Simulation summary

formula & case & theory & remark & absolute IR intensity A per cell (E-field perpendicular to the surface) [km/mol] \\
\hline
(101)-oriented alpha-cristobalite SiO₂ with 4.9 Q3 Si-OH surface sites per nm² & band of the O-H stretch of weakly hydrogen-bonded OH bonded to Si (one mode per cell) at the reacting site before the step Zn-O-H* + Hf(NMe2)4 → Zn-O-Hf(NMe2)3* + HNMe2 (earlier: ZnMe2 binds at O-H and loses Me as CH4, then H2O replaces the grafted group's Me with OH, releasing CH4), 1.6 nm² cell & PBEsol & not checked against measurements & 15 \\